DFT-PBE run on zirconium titanium selenide ZrTiSe4 (space group I-4m2), +4.5% biaxial strain in the (001) plane (remark: doubtful) finished: DOS within ~0.2 eV of E_F = 0.179 states/eV per atom
DFT-PBE run on Mg3Al intermetallic (space group Pm-3m) finished: elastic stiffness constant C44 = 28.16 GPa, ν_H = 0.272, longitudinal acoustic velocity (polycrystalline average) = 6.335 km/s, aggregate shear-wave velocity V_S = 3.545 km/s, Θ_D (elastic) = 424.4 K
DFT (LDA) run on Ge2ZrTiO6 (space group P4mm) finished: E_f = -2.55 eV per atom
DFT-PBE run on IrRh intermetallic (space group P4/mmm), -1.5% biaxial strain in the (001) plane finished: strain perpendicular to the (001) plane = 1.248 %
PET-OMat-S (machine-learned potential) run on HfTiGe2 (space group R-3m) (remark: without LO-TO splitting) finished: highest-frequency Γ mode without LO–TO splitting = 271 cm⁻¹
DFT-r2SCAN run on Ti3Hf2C2N3 (space group Imm2), +2% biaxial strain in the (001) plane, other dimensions held finished: mean distance to the closest neighbouring atom = 2.195 angstrom, smallest first-neighbour distance of hafnium = 2.235 angstrom, d_max from Hf to its first coordination shell = 2.330 angstrom
DFT-PBEsol run on FeNiSbI (space group P3m1) finished: DOS within ~0.2 eV of E_F = 1.005 states/eV per atom, Fermi-surface average of v_F = 2.279 10⁵ m/s, spin polarization P close to the Fermi level = -34.05 %, highest spin magnetic moment among all atomic sites = 1.076 Bohr magnetons
DFT (LDA) run on silver copper chromium selenide AgCuCr2Se4 (space group Cm) (remark: doubtful: the gap is so narrow that the bands may be crossed or inverted) finished: theoretical E_g = 0.03 eV